First-principles data

| compound | case | theory | remark | result |
|---|---|---|---|---|
| clean (111) facet of Cu | reaction Ru(tmm)(CO)3 → Ru(CO)3* + tmm* (Ru(tmm)(CO)3 = tricarbonyl(trimethylenemethane)ruthenium) at a full inhibitor layer of butanoic acid (bound by nPrCOOH → C4H7O2* + ½ H2; 6.1 per nm²), less one molecule per cell,, 1.48 nm² cell, gas at 10 Pa | transition-state theory on rev-vdW-DF2//r²SCAN+rVV10 | not checked against measurements; an unconfirmed saddle; the inhibitors move aside, over an unknown barrier; with estimated vibrations | Arrhenius activation energy of the reaction from the adsorbed state (250 °C) 2.42 eV; log10 of the rate constant of the reaction from the adsorbed state in s⁻¹ (250 °C) -10.0; log10 of the reverse rate constant in s⁻¹ (250 °C) 5.2; log10 of the forward rate per site in s⁻¹, ignoring the reverse reaction (250 °C) -21.4 |
| clean (110) facet of W | reaction Ru(tmm)(CO)3 → C7H5O3Ru* + H* (by C-H scission; Ru(tmm)(CO)3 = tricarbonyl(trimethylenemethane)ruthenium) at a full inhibitor layer of ethanol (bound by EtOH → C2H5O* + ½ H2; 6.7 per nm²), 1.48 nm² cell, gas at 10 Pa | transition-state theory on r²SCAN+rVV10 | not checked against measurements; from a constrained structure, not a true saddle; the inhibitors move aside, over an unknown barrier; the top may be a constrained point on the way into the layer; with estimated vibrations | Arrhenius activation energy of the reaction from the adsorbed state (250 °C) 2.72 eV; log10 of the prefactor of the reaction from the adsorbed state in s⁻¹ (250 °C) 10.3; log10 of the rate constant of the reaction from the adsorbed state in s⁻¹ (250 °C) -15.8; log10 of the reverse rate constant in s⁻¹ (250 °C) 1.9; log10 of the reaction probability per collision (250 °C) -30.5 |
| NH₂-functionalized α-cristobalite SiO₂(101) (4.9 groups nm⁻²) | bis(cyclopentadienyl)ruthenium adsorbed, 1.63 nm² cell | transition-state theory on rev-vdW-DF2//r²SCAN+rVV10 | not checked against measurements; the slab has a lower form; the surface is metastable, as it has a lower form | Arrhenius activation energy of molecular desorption (250 °C) 0.56 eV; log10 of the rate constant of molecular desorption in s⁻¹ (150 °C) 9.7; log10 of the rate constant of molecular desorption in s⁻¹ (250 °C) 11.0; log10 of the rate constant of molecular desorption in s⁻¹ (350 °C) 11.8; log10 of the rate constant of molecular desorption in s⁻¹ (450 °C) 12.4 |
| amorphous HfO₂ with no terminating surface groups | reaction [C2H6N]* + Ru(EtCp)2 → EtCp* + [C2H6N]Ru(EtCp) (Ru(EtCp)2 = bis(ethylcyclopentadienyl)ruthenium) at a full inhibitor layer of (dimethylamino)trimethylsilane (bound by SiMe3(NMe2) → SiC3H9* + C2H6N*; 0.8 per nm²), 1.19 nm² cell, gas at 10 Pa | transition-state theory on rev-vdW-DF2//r²SCAN+rVV10 | not checked against measurements; an unconfirmed saddle; one patch of a glass that a learned potential made; the separated products may be too high; with estimated vibrations | log10 of the net rate per site in s⁻¹, ignoring competing reactions (150 °C) -33.5; log10 of the net rate per site in s⁻¹, ignoring competing reactions (250 °C) -27.2; log10 of the net rate per site in s⁻¹, ignoring competing reactions (350 °C) -22.9 |
| (2×2)-O/Ru(0001) with 1/4 ML of O at hcp sites | tetrakis(dimethylamido)hafnium adsorbed on a full inhibitor layer of aniline (bound by aniline → C6H6N* + ½ H2; 4.0 per nm²), less one molecule per cell,, 1.76 nm² cell | transition-state theory on optB88-vdW//r²SCAN+rVV10 | not checked against measurements; with estimated vibrations | Arrhenius activation energy of molecular desorption (250 °C) 1.21 eV; log10 of the rate constant of molecular desorption in s⁻¹ (150 °C) 4.6; log10 of the rate constant of molecular desorption in s⁻¹ (250 °C) 7.4; log10 of the rate constant of molecular desorption in s⁻¹ (350 °C) 9.3 |
| wz-CoO(0001) with 5.7 bridging OH nm⁻², as a model of the native oxide on cobalt | tetrakis(dimethylamido)hafnium adsorbed on a full inhibitor layer of butylphosphonic acid (bound by BuPO3H2 → PC4H10O3* + H*; 2.8 per nm²), less one molecule per cell,, 1.40 nm² cell | transition-state theory on r²SCAN+rVV10 | not checked against measurements; with estimated vibrations | Arrhenius activation energy of molecular desorption (250 °C) 1.03 eV; log10 of the prefactor of molecular desorption in s⁻¹ (250 °C) 22.3; log10 of the rate constant of molecular desorption in s⁻¹ (150 °C) 10.0; log10 of the rate constant of molecular desorption in s⁻¹ (250 °C) 12.3 |
| clean TiN (100) facet | MoO2Cl2 adsorbed on a full inhibitor layer of 2,2,6,6-tetramethyl-3,5-heptanedione (enol) (bound by Hthd → C11H19O2* + ½ H2; 1.7 per nm²), 1.78 nm² cell, gas at 10 Pa | transition-state theory on rev-vdW-DF2//r²SCAN+rVV10 | not checked against measurements; it binds more strongly between the inhibitors; its electronic state is in doubt; the adsorbed precursor is ionized, so this holds only at about one per cell; with estimated vibrations | log10 of the equilibrium fractional coverage by the intact molecule, ignoring reactions (400 °C) -5.7 |